Computed values

formula & symmetry & functional & result \\
\hline
tetragonal YOs2Ge2 & I4/mmm & r²SCAN & lowest optical-branch frequency at the BZ center (negative for an imaginary mode) 95.80 cm-1 \\
Lu3Sc3P2As3Sb & Cm & PET-MAD-S 1.6 (machine-learned potential) & lowest optical-branch frequency at the BZ center (negative for an imaginary mode) 72.53 cm-1 \\
Sr3HfTiO7 & I4mm & SevenNet-0 (machine-learned potential) & lowest optical-branch frequency at the BZ center (negative for an imaginary mode) -183.2 cm-1 \\
orthorhombic Y3Ge7 & Cmmm & PET-OMat-S (machine-learned potential) & lowest optical-branch frequency at the BZ center (negative for an imaginary mode) -27.26 cm-1 \\
rhombohedral LiNCO & R3m & r²SCAN & lowest optical-branch frequency at the BZ center (negative for an imaginary mode) 84.58 cm-1; orientationally averaged electronic relative permittivity ε_r,∞ 2.446; directionally averaged long-wavelength refractive index 1.564; birefringence (n_e − n_o) 0.303 \\
cubic FeRhPdGa & F-43m & PBEsol & lowest optical-branch frequency at the BZ center (negative for an imaginary mode) 120.1 cm-1 \\
SrMg2Hg2 & I4/mmm & PBEsol & lowest optical-branch frequency at the BZ center (negative for an imaginary mode) 49.47 cm-1 \\
hexagonal YZnPb & P63/mmc & PBEsol & lowest optical-branch frequency at the BZ center (negative for an imaginary mode) 46.87 cm-1 \\